Computed values

formula	space group	system	lab value	method	result
B1 BaSe	-	-	smallest direct gap 3.66 eV (NaCl type, single crystal, 2 K, direct gap at X point)	B3PW91	calculated Eg (direct) 3.496 eV
As2 Ba2 O1 Sr2	I4/mmm, tetragonal	-	-	HSE06 hybrid DFT	calculated Eg (direct) 1.208 eV; hole effective mass mh* harmonically averaged over directions 0.309 m₀
orthorhombic Sb2Se3	-	-3% biaxial strain in the (010) plane, other dimensions held	unstrained Sb2Se3 (Pnma): smallest direct gap 1.22 eV	HSE06+D3	calculated Eg (direct) 1.354 eV; average in-plane normal stress (+ tensile, − compressive) -1.736 GPa
Ag2Al2SSe3	C2	+3.6% uniaxial strain along [100], other dimensions held	-	r2SCAN meta-GGA	calculated Eg (direct) 1.802 eV
In1 O3 Sc1	R32, rhombohedral	-	-	vdW-DF	calculated Eg (direct) 3.319 eV
ordered Ge0.25Si0.75	Pmmn, orthorhombic	-	-	r2SCAN meta-GGA	calculated Eg (direct) 0.903 eV
S1 Se2 Y2	Immm, orthorhombic	+1.5% biaxial strain in the (100) plane	-	WC	calculated Eg (direct) 1.387 eV
Cd1 Cu2 S2 Se2 Si1	Fmm2, orthorhombic	-	-	DSH	calculated Eg (direct) 2.368 eV
ordered In0.25Al0.25Ga0.5Te0.25Se0.75	Cm, monoclinic	+1.6% biaxial strain in the (100) plane	-	HSE06+D3(BJ)	calculated Eg (direct) 1.122 eV; ΔE vs. the undeformed cell 4.192 meV/atom; average in-plane normal stress (+ tensile, − compressive) 1.567 GPa
ordered Mg0.5Zn0.5S	P3m1, trigonal	at 8 GPa	-	HSE06 hybrid DFT	calculated Eg (direct) 3.995 eV
Al1 Nb1 O4	I41md, tetragonal	-	-	DFT (PBEsol)	calculated Eg (direct) 2.082 eV
Br6 Sc1 Sn1 Tl1	P312, trigonal	-	-	DFT-LDA	calculated Eg (direct) 2.510 eV
ordered Cs0.4Li0.6At	C2/m, monoclinic	-	-	optB88-vdW	calculated Eg (direct) 2.936 eV
ordered Sn0.5Ge0.5O2	P21212, orthorhombic	-	-	MGGAC	calculated Eg (direct) 2.768 eV
Au1 Na3 O1	Pm-3m, cubic	-	-	DFT (PBEsol)	calculated Eg (direct) 0.996 eV
In1 Sb1 Te3	R3m, rhombohedral	-	-	HSE06+D3(BJ)	calculated Eg (direct) 0.879 eV
S1 Zn1	P3m1, trigonal	+2% biaxial strain in the (11-20) plane, other dimensions held	unstrained S1 Zn1 (β, F-43m): band gap 3.6 eV (0 K)	r²SCAN+rVV10	calculated Eg (direct) 2.463 eV
F2 Pt1 S6	C2/m, monoclinic	-	-	DFT-LDA	calculated Eg (direct) 1.696 eV
ordered Cd0.5Zn0.5O	Pmn21, orthorhombic	-	-	rSCAN	calculated Eg (direct) 0.517 eV
Ga1 N7 Sc6	R-3, rhombohedral	-	-	DFT-LDA	calculated Eg (direct) 1.329 eV
wurtzite-derived Zn2PN3	-	+1% uniaxial strain along [100]	-	LMBJ	calculated Eg (direct) 4.596 eV
Cl5 Cs1 In4	I4/m, tetragonal	-	-	vdW-DF3-opt2	calculated Eg (direct) 2.085 eV
Ca1 La1 Li1 S3	C2/m, monoclinic	on the lattice of CaYLiS3	-	GAM	calculated Eg (direct) 1.971 eV
Ge1 O4 Zr1	Pmn21, orthorhombic	-	-	rev-vdW-DF2	calculated Eg (direct) 2.081 eV